a free-standing (111) film of 2 cation layers cut from polar orthorhombic (Pca21) Hf0.5Zr0.5O2, polar axis c, Hf and Zr in alternate planes, with 1 × (F⁻ added on the positive face and O replaced by F on the negative face) per 45 Å² cell by r2SCAN+rVV10 (remark: not checked against measurements) => surface energy σ (mean of both faces, relative to the crystal and free HF and H2O at 0 K) 1.0 J m-2, relative energy (references: monoclinic P21/c bulk, free HF and free H<sub>2</sub>O, 0 K) 763.2 meV per cation, parent bulk phase energy with the monoclinic (P21/c) bulk set to zero 38.7 meV per cation, ΔE per added surface charge pair vs. the bare slab (HF consumed, H<sub>2</sub>O released, ΔE < 0 is favorable) -2.872 eV, E<sub>vac</sub>(P+ face) − E<sub>vac</sub>(P− face) 0.53 eV, ionisation energy change ΔIE from the bare film (bulk band-edge reference, two-face average) 0.29 eV
free-standing (010) slab of polar orthorhombic (Pca21) ZrO<sub>2</sub> with 12 cation layers, polar axis: c, adsorbates: none by PBEsol on r2SCAN+rVV10 geometries (remark: not checked against measurements) => surface energy σ (mean of both faces) 1.7 J m-2, total energy relative to the bulk m-phase (P21/c) 290.7 meV per cation, parent bulk phase energy with the monoclinic (P21/c) bulk set to zero 52.3 meV per cation, vacuum-level difference ΔE<sub>vac</sub> between the two sides (absolute value) 0.00 eV
a free-standing (-111) film of 5 cation layers cut from monoclinic (P21/c) HfO2, at -3% biaxial strain, bare by r2SCAN on r2SCAN+rVV10 geometries (remark: not checked against measurements) => surface energy σ (mean of both faces, relative to the equally strained crystal) 1.1 J m-2, E − E<sub>bulk</sub>(monoclinic P21/c, unstrained) 397.9 meV per cation, E<sub>bulk</sub>(parent crystal, same strain) − E<sub>bulk</sub>(monoclinic P21/c, unstrained) 111.4 meV per cation, vacuum-level difference ΔE<sub>vac</sub> between the two sides (absolute value) 0.00 eV